near-interfacial (V_O + N) defect in the a-Al₂O₃/bixbyite In₂O₃(001) heterostructure, 7.3 Å deep in bixbyite-phase In₂O₃, relative to interface 1 by HSE06 hybrid DFT (remark: one site in one model; this method missed its lab check) => transition level above valence band of bixbyite In2O3 (+2/0) 1.59 eV, transition level above valence band of bixbyite In2O3 (0/-1) 1.88 eV